| Crystal | Space group | System | Theory | Remark | Theoretical band-gap energy [eV] | measured |
|---|---|---|---|---|---|---|
| cupric oxide (CuO) | No. 131 | -1.5% biaxial strain in the (001) plane | optB86b-vdW | - | 0.00 | - |
| ordered Hf0.25Zr0.5Ti0.25Si | No. 6 | +0.8% biaxial strain in the (100) plane | GGA-PBEsol | - | 0.00 | - |
| Ta2NbAsO10 | No. 38 | -1.5% biaxial strain in the (001) plane | GGA-PBE | - | 3.15 | - |
| calcium iodide (CaI2) | - | nanosheet | HSE06@PBE | - | 5.19 | - |
| ordered Zr0.5Ti0.5V2Si6 | No. 3 | - | TPSS | - | 0.00 | - |
| strontium zinc tungstate (Sr2ZnWO6) | No. 14 | +1.5% biaxial strain in the (001) plane | mBJ | - | 4.08 | - |
| NbWS2Te2 | No. 156 | -0.5% uniaxial strain along [1-100] | r2SCAN meta-GGA | - | 0.00 | - |
| KCaWNbO6 | F-43m | at 5 GPa | GGA-PBEsol | - | 0.00 | - |
| ordered Ga0.5Al0.5Sb | No. 156 | - | B3LYP | - | 1.22 | - |
| InF3 | Pm-3m | -1.2% biaxial strain in the (001) plane | HSE06@PBE | - | 6.10 | unstrained InF3 (R-3c): band gap = 8.2 eV |
| rhombohedral antimony | No. 166 | +1% uniaxial strain along [11-20], other dimensions held | GGA-PBE | - | 0.00 | unstrained Sb (amorphous): band gap = 0.1 eV |
| ordered W0.25Mo0.75S0.75Te1.25 | No. 6 | at 4 GPa | GLLB-SC | - | 0.83 | - |
| magnesium sulfate (MgSO4) | No. 63 | +3.6% shear strain between [010] and [100] | PBE+D3(BJ) | - | 5.41 | - |
| ordered Ge0.25Si0.75O2 | No. 5 | -1% biaxial strain in the (100) plane | HSE06@PBE | - | 6.94 | - |
| BaPbZr2O6 | No. 25 | -3% biaxial strain in the (001) plane | HSE06@PBE | - | 4.93 | - |
| Sn2ZnO3 | No. 35 | - | PBEsol+D3(BJ) | - | 0.79 | - |
| ZnIn2SiO6 | No. 148 | +3% biaxial strain in the (0001) plane | HSE06@PBE | - | 2.73 | - |
| Pd7Al2Ga2 | No. 187 | - | GGA-PBEsol | - | 0.00 | - |
| ordered ZnS0.5Te0.5 | No. 160 | - | PBE0@PBE | - | 1.87 | ZnS0.5Te0.5 (alloy): band gap = 2.36 eV |
| ordered Hf0.5Ti0.5N | No. 59 | at 4.5 GPa | GGA-PBE | - | 0.00 | - |
| iron(II) iodide (FeI2) | - | nanosheet | WC | - | 0.00 | - |
| Hf2TiO6 | No. 164 | on the lattice of Hf2ZrO6 | GGA-PBEsol | - | 1.74 | - |
| ZrSn3S3Se5 | No. 156 | on the lattice of TiSn3S3Se5 | HSE03 | - | 0.85 | - |
| ordered Sc0.6Al0.4N | No. 166 | - | r2SCAN meta-GGA | - | 0.90 | - |
| HfSSe | No. 156 | - | DFT-LDA | - | 0.40 | - |
| ordered InGa0.5Al0.5O3 | No. 187 | +1% biaxial strain in the (0001) plane | GW (G0W0@PBE) | - | 3.30 | - |
| YScInN3 | No. 156 | +1.5% biaxial strain in the (0001) plane | GGA-PBE | - | 1.23 | - |
| zinc selenide (ZnSe) | No. 129 | - | GGA-PBE | - | 1.55 | ZnSe (cubic, F-43m): band gap = 2.6 eV |
| zinc telluride (ZnTe) | No. 194 | on the lattice of MnTe | HSE06 hybrid DFT | - | 0.00 | unstrained ZnTe (zincblende, F-43m): band gap = 2.3 eV |
| Mg3Zn3Ga4N8 | C2 | - | r2SCAN meta-GGA | - | 1.50 | - |
| ordered ZrS1.5Se0.5 | No. 44 | - | GGA-PBE | doubtful: so small a gap may close between the k-points | 0.07 | - |
| HfSn3S3Se5 | No. 6 | - | r2SCAN0 | doubtful: the step to a band edge, which was taken from another method's bands, may not hold here | 1.10 | - |